At the BEEF-vdW level, an isolated sheet of Mo<sub>2</sub>VSe<sub>6</sub> [Cm] (layer count 2) shows a total magnetic moment per atom of 0.09 Bohr magnetons per atom.
At the DFT-PBEsol level, RbNdO<sub>2</sub> [R-3m] shows a total magnetic moment per atom of 0.75 Bohr magnetons per atom.
According to HSE12, Pt<sub>3</sub>Ni(110) [Pmmm] (slab thickness = 4.4 Å) has a total magnetic moment per atom of 0.73 Bohr magnetons per atom.
According to DFT-r2SCAN, the (101) surface of U2N2Te [I4/mmm] (11.0 Å film) has a total magnetic moment per atom of 0.80 Bohr magnetons per atom.